DFT results

Within DFT-PBEsol, CoCu2 (P-3m1) (+3% biaxial strain in the (0001) plane, other dimensions held) is found to have a nearest-neighbor distance averaged over all atoms of 2.530 angstrom, a minimum first-shell distance around Cu of 2.530 angstrom and a d_max from Cu to its first coordination shell of 2.560 angstrom. Within rVV10, BiSb3P4Se4 (P1) (at the lattice parameters of BiSb3P4S4) is found to have a nearest-neighbor distance averaged over all atoms of 2.393 angstrom and a d_avg (Se site to first-shell neighbours) of 2.312 angstrom. 1T-SiTe2 (P-3m1) (+3% uniaxial strain along [11-20], other dimensions held) was studied in r2SCAN+D3(BJ), where its nearest-neighbor distance averaged over all atoms equals 2.716 angstrom, its minimum first-shell distance around Si equals 2.716 angstrom and its d_max from Si to its first coordination shell equals 2.736 angstrom. Pb2SnZr3O9 (P4/mmm) (at the lattice parameters of Pb2SnTi3O9) was studied in DFT-r2SCAN, where its nearest-neighbor distance averaged over all atoms equals 2.128 angstrom and its mean bond length between the Zr site and its 6 nearest neighbours equals 1.967 angstrom. Within DFT-PBEsol, Sr3ZrTi2O9 (P-3m1) (at the lattice parameters of Ba3ZrTi2O9) is found to have a nearest-neighbor distance averaged over all atoms of 2.145 angstrom and a mean bond length between the Sr site and its 12 nearest neighbours of 2.857 angstrom. Mg3La4Sn (R-3m) (at the lattice parameters of Mg3Y4Sn) was studied in DFT-r2SCAN, where its nearest-neighbor distance averaged over all atoms equals 3.218 angstrom and its d_avg (La site to first-shell neighbours) equals 3.410 angstrom. TaTi2Se6 (C2/m) (-3.6% equibiaxial strain in (001), other strain components zero) was studied in r2SCAN+D3(BJ), where its nearest-neighbor distance averaged over all atoms equals 2.531 angstrom, its minimum first-shell distance around Ti equals 2.512 angstrom and its d_max from Ti to its first coordination shell equals 2.561 angstrom. Pd3Co (P6_3/mmc) (+1.5% equibiaxial strain in (0001), other strain components zero) was studied in DFT-PBEsol, where its nearest-neighbor distance averaged over all atoms equals 2.678 angstrom, its minimum first-shell distance around Pd equals 2.677 angstrom and its d_max from Pd to its first coordination shell equals 2.787 angstrom. NaCl-type YSe (uniaxially strained by +1.6% along [001], zero transverse strain) was studied in DFT-r2SCAN, where its nearest-neighbor distance averaged over all atoms equals 2.880 angstrom, its minimum first-shell distance around Y equals 2.880 angstrom and its d_max from Y to its first coordination shell equals 2.926 angstrom. Ba4BiI5 (Immm) (+3.38% shear strain between [010] and [001]) was studied in DFT-r2SCAN, where its nearest-neighbor distance averaged over all atoms equals 3.485 angstrom, its minimum first-shell distance around Bi equals 3.489 angstrom and its d_max from Bi to its first coordination shell equals 3.589 angstrom. Within DFT-r2SCAN, Sr4Ni3As (Pmm2) (at the lattice parameters of Sr4Ni3P) is found to have a nearest-neighbor distance averaged over all atoms of 2.672 angstrom and a mean bond length between the As site and its 2 nearest neighbours of 2.326 angstrom. Within DFT-r2SCAN, Mo2RhCu5 (Amm2) (at the lattice parameters of Mo2RhCo5) is found to have a nearest-neighbor distance averaged over all atoms of 2.488 angstrom and a mean bond length between the Cu site and its 12 nearest neighbours of 2.562 angstrom. Co2PtPd8 (C2/m) (at the lattice parameters of Co2PtNi8) was studied in DFT-r2SCAN, where its nearest-neighbor distance averaged over all atoms equals 2.430 angstrom and its mean bond length between the Pd site and its 12 nearest neighbours equals 2.507 angstrom. KTlZn2As2 (P-3m1) (at the lattice parameters of KTlZn2P2) was studied in DFT-r2SCAN, where its nearest-neighbor distance averaged over all atoms equals 2.688 angstrom and its mean bond length between the As site and its 3 nearest neighbours equals 2.337 angstrom. Within DFT-PBEsol, Mn2CoPt (Cmmm) (on the lattice of Mn2CoNi) is found to have a nearest-neighbor distance averaged over all atoms of 2.423 angstrom and a mean bond length between the Pt site and its 12 nearest neighbours of 2.440 angstrom. Within DFT-HSE06, SnGe3Se3Te (Amm2) (+2% biaxial strain in the (100) plane, other dimensions held) is found to have a nearest-neighbor distance averaged over all atoms of 2.686 angstrom, a minimum first-shell distance around Se of 2.553 angstrom and a d_max from Se to its first coordination shell of 3.502 angstrom. Within DFT-r2SCAN, Co3Pt2Ni (P3m1) (on the lattice of Ru3Pt2Ni) is found to have a nearest-neighbor distance averaged over all atoms of 2.604 angstrom and a mean bond length between the Co site and its 12 nearest neighbours of 2.665 angstrom. Ru7Rh2Ni (P3m1) (-4.5% biaxial strain in the (0001) plane, other dimensions held) was studied in DFT-r2SCAN, where its nearest-neighbor distance averaged over all atoms equals 2.553 angstrom, its minimum first-shell distance around Rh equals 2.527 angstrom and its d_max from Rh to its first coordination shell equals 2.641 angstrom. Within DFT-PBEsol, Ir6Ge2Si (P-62m) (at the lattice parameters of Ni6Ge2Si) is found to have a nearest-neighbor distance averaged over all atoms of 2.341 angstrom and a d_avg (Ir site to first-shell neighbours) of 2.571 angstrom. Within r2SCAN+rVV10, C (R-3m) (+3.6% [1-100]/[11-20] shear strain) is found to have a nearest-neighbor distance averaged over all atoms of 1.402 angstrom, a minimum first-shell distance around C of 1.402 angstrom and a d_max from C to its first coordination shell of 1.434 angstrom. Sr2Au3AlGe4 (P-4m2) (uniaxially strained by +1.6% along [001], zero transverse strain) was studied in DFT-r2SCAN, where its nearest-neighbor distance averaged over all atoms equals 2.764 angstrom, its minimum first-shell distance around Al equals 2.671 angstrom and its d_max from Al to its first coordination shell equals 2.671 angstrom. VCuTe2 (P2_1/m) (↑↓↑↓ spin order) was studied in DFT-PBEsol, where its nearest-neighbor distance averaged over all atoms equals 2.592 angstrom. MoAu3Ni (C2/c) (on the lattice of MoPt3Ni) was studied in DFT-r2SCAN, where its nearest-neighbor distance averaged over all atoms equals 2.644 angstrom and its mean bond length between the Au site and its 12 nearest neighbours equals 2.738 angstrom. Within rev-vdW-DF2, Au2N2C2SO (Pm) (at the lattice parameters of Ag2N2C2SO) is found to have a nearest-neighbor distance averaged over all atoms of 1.457 angstrom and a mean bond length between the Au site and its 2 nearest neighbours of 2.027 angstrom.